First-principles data

Task: estimate the DFT-HSE06 result for hexagonal La3WO6(BO3) (P63, #173).
Answer: computed smallest direct band-gap energy Eg,dir 4.87 eV, computed Eg^SOC 4.83 eV and computed direct band gap with SOC 4.85 eV